Simulation summary

Formula & System & Functional & Net number of unpaired spins (2.4 Å apart) \\
\hline
an isolated pair of neutral Na and Si atoms & lowest electronic state found, spin-unrestricted & scalar-relativistic r2SCAN & 3 \\